Computed values

* Ti2CN(110) (P4/mmm), 8.5 Å thick film: PET-OMat-S (machine-learned potential) surface energy γ 1.27 J/m²
* GeSiO4(010) (P21/c), 8.7 Å thick film: SevenNet-0 (machine-learned potential) surface energy γ 0.85 J/m²
* SrCd2P2(0001) (P-3m1), 14.6 Å thick film: DFT-PBE surface energy γ 0.42 J/m²
* bcc Hg(001), 9.4 Å thick film: WC (remark: doubtful: it includes the strain energy of another functional's geometry) surface energy γ 0.43 J/m²
* LaScAl2O6(100) (Imm2), 10.6 Å thick film: PET-OMat-S (machine-learned potential) (remark: doubtful: the cells may differ in a second way, such as a distortion that only some of them made, so their differences needn't come from the stated change) surface energy γ 1.06 J/m²
* Ga3ScAl2N6(10-10) (P31m), 4.9 Å thick film: PET-OMat-S (machine-learned potential) surface energy γ 1.94 J/m²
* Pt (Fm-3m), (110) surface, 8.4 Å film: MACE-MPA-0 (machine-learned potential) surface energy γ 2.04 J/m² [observed: Pt (Fm-3m): mean surface energy = 2.28 J/m² (at the melting point)]
* InGaAlAs3(010) (Imm2), 6.2 Å thick film: RPBE (remark: doubtful: it includes the strain energy of another functional's geometry) surface energy γ 0.49 J/m²